DFT results

[r2SCAN+SOC] BaCuSn (space group P4/nmm): volume = 29 Å³/atom
[DFT-LDA] CuAuSn (space group I4/mmm), +1% biaxial strain in the (001) plane: calculated band gap = 0.0 eV
[HSE] HgMg3SeTe3 (space group Amm2): highest zone-centre vibration of the computed cell = 288.7 cm⁻¹
[DD-RSH-CAM] CaWS4 (space group I4_1/a): calculated smallest direct gap = 2.104 eV
[rMS-RPBEl] ordered In0.75Al0.25Sb (space group R3m): volume = 34 Å³/atom
[r2SCAN+rVV10] Ti3S2Se4 (space group P3m1): bulk modulus = 38 GPa
[HSE] In2AlAs3 (space group P3m1): calculated band gap = 1.0 eV
[GGA-PBEsol] ordered PbSe0.5Te0.5 (space group Pmm2): lowest optical phonon at the zone centre (negative if imaginary) = -25.97 cm⁻¹